DFT results

1. MoP (space group P-6m2), free-standing 1.43 nm thick (0001) film, 9 atomic layers, both faces Mo-terminated, 300 K, current along [11-20]: PBEsol + non-self-consistent spin-orbit coupling on rescaled r2SCAN geometries (remark: not checked against measurements) ballistic conductance per width 11.0 G₀/nm, ballistic conductance per cross-sectional area 0.599 ×10¹⁵ S/m², ratio to the bulk's ballistic conductance per area 0.954, ratio to the bulk's conductivity (at the same constant relaxation time) 0.563
2. Al,Ge-codoped polar orthorhombic (Pca2_1) Hf0.5Zr0.5O2 with Al on 6.25% and Ge on 3.12% of the cation sites and compensating vacancies on 1.56% of the O sites, stress-free, one quasi-random Zr15Hf14Al2GeO63 cell: r2SCAN (remark: not checked against measurements; uncertain, as one strain is very soft) Hill bulk modulus 187 GPa, Hill shear modulus 81 GPa
3. amorphous In-Ga-Zn oxide (In:Ga:Zn = 4:1:1), In atom (neighbours O at 2.15, 2.15, 2.20 and 2.48 Å; nearest metal Zn at 2.93 Å; 3.68 Å from the defect) with the most spin in its sphere at an O vacancy holding one H (charge 0; as H on metal; the missing O was bonded to 3 In and 1 Zn; nearest metals Zn at 1.6 Å, In at 2.1 Å, In at 2.2 Å, In at 3.6 Å and In at 3.6 Å): LAK on r2SCAN geometries (remark: a learned potential made the glass; this form is never the stable one in HSE06) net s spin on the atom (in its PAW sphere) 0.160 electrons, net p spin on the atom (in its PAW sphere) 0.101 electrons, net d spin on the atom (in its PAW sphere) -0.002 electrons
4. OH-terminated amorphous SiO2 (4.1 OH nm⁻²), intact adsorbed ZrCl4, coverage 0.69 per nm²: r2SCAN on r2SCAN+rVV10 geometries (remark: one small patch, and a learned potential made the glass; the surface is metastable, as it has a lower form) shift of the vacuum level by the adsorbate (relative to the adsorbate-free surface) 0.74 eV
5. monoclinic (P21/c) ZrO2 with Ca on 3.12% of the cation sites and Nb on 6.25% of the cation sites, stress-free, one quasi-random Zr29Nb2CaO64 cell: r2SCAN (remark: not checked against measurements) shortest edge of the pseudocubic cell 5.149 Å, middle edge of the pseudocubic cell 5.223 Å, longest edge of the pseudocubic cell 5.327 Å
6. cyclo-[CH(SiI3)CHCHCHCH] on Si-terminated NbSi2(10-12): rev-vdW-DF2 (remark: this method missed its lab check on binding energies) harmonic free energy of adsorption at 10 Pa (200 °C) 0.02 eV, harmonic free energy of adsorption at 10 Pa (300 °C) 0.35 eV, harmonic free energy of adsorption at 10 Pa (400 °C) 0.68 eV
7. copper dialuminide (CuAl2) (space group I4/mcm), (211) facet, outer planes as cut: Cu/Al/Al/Al at depths of 0.0/0.2/0.5/0.7 Å, axes: 6.0 × 6.0 × 4.9 Å: optB88-vdW//rev-vdW-DF2 (remark: not checked against measurements) surface energy 1.18 J/m²
8. gaseous SiHCl2, name: dichlorosilyl radical: ωB97M-V//ωB97X-D3(BJ) Si 3p share of the extra electron's orbital in the relaxed anion 43 %, Si 3s share of the extra electron's orbital in the relaxed anion 24 %, Cl 3p share of the extra electron's orbital in the relaxed anion 21 %, H 1s share of the extra electron's orbital in the relaxed anion 8 %, root-mean-square radius of the extra electron's orbital in the relaxed anion 1.9 Å
9. (30-32) twin boundary of WC-structured TaN: r2SCAN (remark: a lower structure may exist) radius of the largest interstitial hole, to the nearest nucleus 2.16 Å
10. gas-phase dissociative ionization e⁻ + RhCp(thf) → RhCp⁺ + THF + 2 e⁻, thf: tetrahydrofuran: PBE0-D3(BJ)//ωB97X-D3(BJ) (remark: not checked against measurements) thermochemical threshold energy at 0 K 7.27 eV
11. single gas-phase pair of neutral Ca and Ir atoms, lowest electronic state found, the interaction energy over the bare nuclei's repulsion: scalar-relativistic r2SCAN (remark: not checked against measurements; lacks spin-orbit coupling, which matters here) screening function (1.6 Å apart) 0.000247, screening function (1.8 Å apart) -8.53e-05, screening function (2 Å apart) -0.000226
12. In2O3:Si (Ia-3, 6.25% of In sites, [Si] = 1.9×10²¹ cm⁻³), periodic array of neutral dopants, site beside 6 O, at the undoped r2SCAN lattice, site symmetry -3, no spin-orbit coupling: HSE06 on r2SCAN geometries (remark: not checked against measurements) calculated band gap of the undoped host 2.587 eV
13. hydroxylated monoclinic ZrO2 (-111) surface with a bridging OH density of 4.5 nm⁻², reaction O-H* + HfCp(NMe2)3 → O-Hf(NMe2)3* + CpH (HfCp(NMe2)3 = (cyclopentadienyl)tris(dimethylamido)hafnium), 1.33 nm² cell, gas at 10 Pa: transition-state theory on optB88-vdW//r2SCAN+rVV10 (remark: r2SCAN+rVV10 missed its lab check on sticking probabilities; a lower, reacted state exists; includes a rearrangement of the surface; other bonds change too; with estimated vibrations) log10 of the rate constant of the reaction from the adsorbed state in s⁻¹ (250 °C) 8.5
14. dissociation of adsorbed SiF3CH3 into SiF2CH3* and F* on Si-terminated t-MoSi2(112) (tetragonal): r2SCAN+rVV10//rev-vdW-DF2 (remark: the same calculation in rev-vdW-DF2 missed its lab check) activation barrier from the adsorbed reactant 0.98 eV, energy of the transition state relative to the gas-phase reactant 0.64 eV
15. gaseous Cu(C4H2Cl6N3)2 (C4H2Cl6N3 has SMILES N=C(N=C([NH-])C(Cl)(Cl)Cl)C(Cl)(Cl)Cl), from the crystal with space group P-1, 1 formula unit per primitive cell: rev-vdW-DF2 dipole moment 0.02 D, lowest harmonic wavenumber 6 cm-1, mean Cu-N bond length 1.942 Å
16. coherently strained Zn film on bare MgO(100): rev-vdW-DF2 (remark: the same calculation in r2SCAN+rVV10 missed its lab check on wetting) energy per atom to add monolayer 1 from the unstrained bulk metal (negative if it wets) 0.59 eV, energy per atom to add monolayer 2 from the unstrained bulk metal 0.19 eV, energy per atom to add monolayer 3 from the unstrained bulk metal 0.06 eV, change in surface energy from the first monolayer, against the bulk metal 1.08 J/m², binding energy per atom of the first monolayer against free atoms (positive if bound) 0.51 eV
17. AlEt3 adsorbed on bare Cu2O(111), coverage 0.81 per nm², intact: r2SCAN+rVV10 (remark: distant slab atoms move, so it may depend on the cell's size; the surface is metastable, as it has a lower form; at best metastable, as a reacted form is lower in r2SCAN+rVV10) shortest bond from adsorbate Al to surface Cu 2.65 Å, shortest bond from adsorbate C to surface Cu 1.97 Å, shortest bond from adsorbate Al to surface O 1.83 Å, shortest bond from adsorbate H to surface Cu 1.78 Å, largest change in Al-C bond length on adsorption 0.286 Å, largest change in C-H bond length on adsorption 0.035 Å
18. germanium (space group Fd-3m) with a substitutional antimony concentration of 1.4×10²¹ atoms/cm³ (3.12 at.%), periodic array of neutral dopants, at the undoped r2SCAN lattice, no spin-orbit coupling, conduction band edge taken at L: LAK on r2SCAN geometries (remark: the same calculation in HSE06 missed its lab check) calculated change in the band gap (undoped host with as many electrons in jellium) -0.013 eV
19. the reaction Ti(HI)NI* → TiNI* + HI* on N/Ti-terminated TiN(100): rev-vdW-DF2 (remark: this method puts whole depositions too far uphill) reaction energy (each species adsorbed separately) 0.44 eV
20. clean W(110), methoxo(methyl)bis(methylcyclopentadienyl)hafnium adsorbed on a full inhibitor layer of pyridine (bound by pyridine → C5H4N* + ½ H2; 4.7 per nm²), less one molecule per cell,, 1.48 nm² cell, gas at 10 Pa: transition-state theory on rev-vdW-DF2//r2SCAN+rVV10 (remark: not checked against measurements; the reference layer relaxed to a lower form; with estimated vibrations) log10 of the equilibrium fractional coverage by the intact molecule, ignoring reactions (250 °C) -7.4
21. single gas-phase pair of neutral S and Y atoms, lowest electronic state found, relative to the separate atoms: scalar-relativistic ωB97M-V (remark: not checked against measurements) interaction energy (0.2 Å apart) 11390.5 eV, interaction energy (0.25 Å apart) 6975.1 eV, interaction energy (0.3 Å apart) 4552.7 eV, interaction energy (0.35 Å apart) 3148.5 eV, interaction energy (0.4 Å apart) 2274.8 eV, interaction energy (0.45 Å apart) 1653.8 eV
22. step H2O* + I* → HI* + OH* on CoSi2(111) with Si termination: harmonic transition-state theory on r2SCAN+rVV10//rev-vdW-DF2 (remark: the same calculation in rev-vdW-DF2 missed its lab check on barriers; no saddle, and the path may rise further) log10 of the forward rate constant in s⁻¹ (200 °C, per site at unit coverages) 4.9, log10 of the forward rate constant in s⁻¹ (300 °C, per site at unit coverages) 6.1, log10 of the forward rate constant in s⁻¹ (400 °C, per site at unit coverages) 7.0, log10 of the backward rate constant in s⁻¹ (300 °C, per site at unit coverages) 12.4
23. reaction Ir(EtCp)(cod)(g) + 9/2 H2(g) → Ir(s) + 15/2 C2H4(g), cod: 1,5-cyclooctadiene: CCSD(T) with measured sublimation enthalpies reaction enthalpy at 298 K 2.61 eV
24. gaseous Ge(NCO)4, name: tetrakis(isocyanato)germane: binary-encounter-Bethe (BEB) theory on Hartree-Fock orbitals with an ωB97M-V threshold (remark: not checked against measurements) total electron-impact ionization cross section at 100 eV 17.2 Å², total electron-impact ionization cross section at 200 eV 14.9 Å², total electron-impact ionization cross section at 500 eV 9.34 Å², total electron-impact ionization cross section at 1000 eV 5.82 Å²